First-principles data

With r²SCAN, we obtain for Ti4RhPd [P4/mmm] a formation energy of -0.57 eV atom⁻¹.

Calculations on the Fe<sub>Rh</sub> defect (14-fold site) in rhombohedral Sc<sub>3</sub>RhPt<sub>3</sub> [R-3] (1 in 4) with HSE12s yield a DOS within ~0.4 eV of E<sub>F</sub> of 0.448 states/eV per atom, a DOS spin polarization near E<sub>F</sub> of -1.15 %, a total magnetization of the cell of 3.812 Bohr magnetons and a max. atomic spin moment m<sub>s</sub> of 3.768 Bohr magnetons.